low-density non-crystalline InGaZnO4 (mass density 4.75 g/cm³), Zn atom (neighbours O at 1.89, 1.95, 2.00 and 2.01 Å; nearest metal Zn at 2.97 Å; 3.65 Å from the defect) at an O vacancy (charge +2; the missing O was bonded to 1 In, 1 Ga and 1 Zn; nearest metals Zn at 1.7 Å, In at 2.3 Å, Ga at 2.3 Å, Ga at 3.3 Å and Zn at 3.5 Å) by HSE06 ΔSCF on r²SCAN geometries (remark: not checked against measurements; a learned potential made the glass; without the cell's charged background, about 0.2 eV higher per unit of positive charge) => Zn 2p core-level binding energy shift relative to the Zn average in the defect-free film -0.08 eV